Computed values

[PBEsol] clean Si(001)-2×1, band of the Ge-H stretch of GeH bonded to three Si (one mode per cell) at the reacting site after the step AsH3(g) → AsH2* + H* (at neighbouring atoms of two dimers in one row (bare Ge and bare Ge)), 2.4 nm² cell (remark: not checked against measurements; the product may have lower forms; rough, from few k-points): per-cell infrared absorption intensity summed over x and y in the surface plane = 20 km/mol
[r²SCAN+rVV10] amorphous SiO2 with 4.1 OH per nm², band of the bend of OH bonded to Si (mixed with the Si-O stretch of OH bonded to Si; motion of the slab's own bonds; one mode per cell) at the reacting site after the step O-H* + Si2Cl6 → O-Si(SiCl3)Cl2* + HCl (SiCl3 = trichlorosilyl), 1.5 nm² cell (remark: not checked against measurements; one small patch, and a learned potential made the glass; the product may have lower forms): infrared intensity I_⊥ (per cell, field perpendicular to the surface plane) = 50 km/mol